Formula  Method  Transition-state Hf–Cl bond length for the bond being broken [angstrom]  Magnitude of the imaginary frequency at the transition state in the rigid-slab approximation [1/cm]  Total net Bader charge of the adsorbed species in the TS geometry [e]  Zero-point energy correction to the forward activation energy [eV]
the reaction Hf(NH2)Cp2Cl* → Hf(NH2)Cp2* + Cl* on Hf/N-terminated HfN(100)  rev-vdW-DF2  3.35  57  -1.38  -0.05